Simulation summary

tellurantimony (Sb₂Te₃), Pt at an interstitial site (Ptᵢ), Δμi = 0 for all elements, relative to the elemental phases
functional: DFT-HSE06
remark: an unsure finite-size correction; a lower state may be missing; a hybrid suits this metal reservoir poorly; not checked against measurements
defect formation energy E^f for a mid-gap Fermi level: 0.20 eV
preferred defect charge q with the electron chemical potential at mid-gap: 0.00 e
defect formation energy of the 0 charge state for EF at the valence band edge: 0.20 eV

ζ-Nb₂O₅, Pb-on-Nb substitution (Pb_Nb), Δμi = 0 for all elements, relative to the elemental phases
functional: DFT-HSE06
remark: a hybrid suits this metal reservoir poorly; not checked against measurements
defect formation energy E^f for a mid-gap Fermi level: 8.10 eV
preferred defect charge q with the electron chemical potential at mid-gap: -1 e
defect formation energy of the +1 charge state for EF at the valence band edge: 7.72 eV
defect formation energy of the -1 charge state for EF at the valence band edge: 10.13 eV
defect formation energy of the -3 charge state for EF at the valence band edge: 16.58 eV

rhombohedral LaAlO₃, C at an interstitial site (Cᵢ), Δμi = 0 for all elements, relative to the elemental phases
functional: r²SCAN with HSE06 band edges
remark: a lower state may be missing; not checked against measurements
defect formation energy E^f for a mid-gap Fermi level: 6.85 eV
preferred defect charge q with the electron chemical potential at mid-gap: 2 e

rhombohedral BaTiO₃ (R3m), Co at an interstitial site (Coᵢ), Δμi = 0 for all elements, relative to the elemental phases
functional: rev-vdW-DF2 with HSE06 band edges
remark: a lower state may be missing; not checked against measurements
defect formation energy E^f for a mid-gap Fermi level: 2.47 eV
preferred defect charge q with the electron chemical potential at mid-gap: 2 e